First-principles data

| Crystal | Space group | Theory | Remark | Mixing energy relative to ScAg3As2O8 and ScAg3P2O8 in the C2/m structure [meV/atom] |
|---|---|---|---|---|
| ScAg3AsPO8 | Cm, monoclinic | WC | doubtful: it includes the strain energy of another functional's geometry | 4.417 |